First-principles data

crystal  system  theory  remark  transition-state energy relative to the gas-phase reactant [eV]
reaction Rh(EtCp)(cod)* → Rh(cod)* + (EtCp)* on Rh(111) precovered with 5.7 CO per nm²  1.57 nm² cell, cod: 1,5-cyclooctadiene  r2SCAN+rVV10//rev-vdW-DF2  the same calculation in rev-vdW-DF2 missed its lab check on clean surfaces' barriers; any barrier to entering the layer is left out; the saddle is mainly another motion than the bond's breaking; the slab's lower magnetic state isn't used  -2.84